Simulation summary

interstitial O near the interface of amorphous HfO2 on amorphous In2O3, 2.5 Å into the amorphous HfO2 from interface 1, bonded to 2 Hf + 1 O at charge +2, bonded to 3 Hf at charge -2 / HISS (remark: one site in one model; a metastable level in HSE06; the same calculation in HSE06 missed its lab check) / (+1/0) charge transition level above the VBM of amorphous In2O3: 0.95 eV